compound & case & functional & remark & IP (average of both sides) [eV] & electron affinity referenced to the mean vacuum level of the two surfaces [eV] & calculated VBM–CBM gap (counting any surface states) [eV] \\
\hline
unsupported 6-cation-layer HfO$_2$ (001) slab cleaved from the antipolar Pbca phase & indices referred to a 10.0 × 5.2 × 5.0 Å cell, in-plane lattice parameters optimized, as-cut areas used, clean surfaces & r2SCAN+rVV10 & not checked against measurements; the k-mesh can miss a band edge & 7.12 & 3.09 & 4.03 \\
isolated slab with 8 metal-atom layers built from bulk P42/nmc ZrO$_2$ in the (101) orientation & Miller indices referred to a 3.6 × 3.6 × 5.2 Å cell, clean surface & r2SCAN+rVV10 & not checked against measurements; the k-mesh can miss a band edge & 7.14 & 2.94 & 4.20 \\